Simulation summary

- Fm-3m Al(110) on I4/mcm Ir3Si(110): r2SCAN+rVV10 work of interfacial separation 5.61 J/m², shortest interatomic distance across the interface 2.34 Å, contact potential difference Φ(Al) − Φ(Ir3Si) -1.18 eV
- KN3(100) deposited on Te(10-10): r2SCAN+rVV10 work of interfacial separation 0.207 J/m², shortest interatomic distance across the interface 3.20 Å, dipole potential step across the interface -0.0600 eV
- Ba2BiSbO6(10-14) deposited on SrBi2O4(100): r2SCAN+rVV10 work of interfacial separation 0.455 J/m², shortest interatomic distance across the interface 2.83 Å, dipole potential step across the interface 0.555 eV
- RuAl(110) deposited on Sb2Te3(0001): r2SCAN+rVV10 (remark: this method failed a lab check: work of separation) work of interfacial separation 1.43 J/m²
- ZnSe(100) deposited on CaAl4O7(100): r2SCAN+rVV10 work of interfacial separation 0.709 J/m², shortest interatomic distance across the interface 1.97 Å, dipole potential step across the interface 1.38 eV
- cubic GeTe(110) deposited on ferroelectric orthorhombic ZrO2(110): r2SCAN+rVV10 work of interfacial separation 0.780 J/m², shortest interatomic distance across the interface 1.88 Å, dipole potential step across the interface 1.18 eV
- SrAgP(10-10) deposited on BP(110): r2SCAN+rVV10 work of interfacial separation 0.825 J/m², shortest interatomic distance across the interface 2.40 Å, dipole potential step across the interface -1.16 eV
- Bi(0001)/MgWO4(010) stack: r2SCAN+rVV10 (remark: this method failed a lab check: a work of adhesion's change between two substrates) work of separation (WoS) 0.280 J/m², work of adhesion (capped at twice the metal surface energy) 0.278 J/m², contact angle (CA) 96.1 deg